compound	space group	theory	result
LaVO2N	P212121	r2SCAN	atomic volume 11.9 Å^3/atom
inverse spinel MgIn2S4	Imma, orthorhombic	PBE	E_form -0.83 eV/atom